* Ag3Pb3AuSb (Pmm2): GGA-PBE density of states N(E) averaged over approximately E_F ± 0.4 eV 0.353 states/eV per atom